[PBE0] rock salt PbTe in Fm-3m, biaxially strained by +2.25% in the (001) plane: calculated band gap E_g = 1.67 eV; vs experiment: unstrained PbTe (rock-salt, Fm-3m): band gap 0.3 eV
[HSE06] magnesium zinc oxide MgZnO2 in P4/mmm, biaxially strained by +2.4% in the (110) plane: calculated band gap E_g = 3.23 eV; vs experiment: Mg0.5Zn0.5O (alloy): band gap 4.5 eV (film, metastable solid solution)
[GW (G0W0 from PBE)] gallium aluminum nitride GaAlN2 in R-3m, +1.6% [0001] uniaxial strain: calculated band gap E_g = 3.45 eV
[PBEsol] Ca3BN3 in P4/mmm, -3.6% biaxial strain in the (001) plane, other dimensions held: calculated band gap E_g = 0.41 eV